Calculated properties

Calculations on TiPtZn$_{2}$(111) (F$\bar{4}$3m, #216) with r2SCAN meta-GGA yield a surface energy γ of 1.68 J/m². Calculations on 1T-SiTe2 (P-3m1) with vdW-DF3-opt2 yield a net magnetization of 0.00 Bohr magnetons per atom. With r2SCAN+rVV10, harmonic, we obtain for Hf$_{3}$Se$_{2}$ (I4/mmm, #139) a lowest r2SCAN vibrational frequency among modes that double the unit cell (negative for an imaginary mode) of 25 1/cm, a highest optical phonon frequency at the Gamma point calculated with r2SCAN without LO/TO splitting of 197 1/cm, a min ω$_{opt}$(Γ) (r2SCAN, < 0 if imaginary) of 73 1/cm, a mean vibrational frequency from the r²SCAN functional of 142 1/cm, a zero-point vibrational energy (ZPVE) from the r2SCAN meta-GGA of 26.5 meV/atom and a high-to-low edge ratio of the lowest-lying vibrational band gap at the r2SCAN level (1 if no gap opens) of 1. With r2SCAN meta-GGA, we obtain for half-Heusler TiPtSn(331) (remark: may be polar) a surface energy γ of 1.88 J/m². Calculations on ZrTe$_{4}$ (I4$_{1}$/amd, #141) with r2SCAN meta-GGA yield a net magnetization of 0.00 Bohr magnetons per atom. With r2SCAN meta-GGA, we obtain for the (112) surface of Pr2CuSi2 (C2/m) a surface energy γ of 1.05 J/m². With r2SCAN meta-GGA, we obtain for MnVS$_{3}$ (P2$_{1}$/m, #11) an imaginary part of the interband dielectric function averaged over 800–2500 nm of 12.6, an average C$_{abs}$/V of a small sphere in water (λ = 700–1350 nm) of 6.2 μm² per μm³ and an average C$_{abs}$/V of a small sphere in water (λ = 400–700 nm) of 13.0 μm² per μm³. With phonons alone in r2SCAN, at 300 K, we obtain for Ca2Pd2Ge (C2/c) an electron λ$_{mfp}$(300 K) of 3.95 nm and a phonon-limited electrical resistivity at room temperature (r2SCAN, including any spin-orbit correction) of 54.55 μΩ·cm.